ZnTe/Zn0.75Mg0.25Te on ZnTe(001); HSE06 with spin–orbit coupling; conduction-band edge of the second layer above that of the first layer: -0.00566 eV; valence-band edge of the first layer above that of the second layer: 0.162 eV; calculated band gap of the first layer: 1.99 eV; calculated band gap of the second layer: 2.14 eV
Si/GeSn (Sn content 6.25%), strained to Si₀.₆₈₇₅Ge₀.₃₁₂₅ (001); HSE06 with spin–orbit coupling; conduction-band edge of the second layer above that of the first layer: 0.541 eV; valence-band edge of the first layer above that of the second layer: -1.04 eV; calculated band gap of the first layer: 0.918 eV; calculated band gap of the second layer: 0.423 eV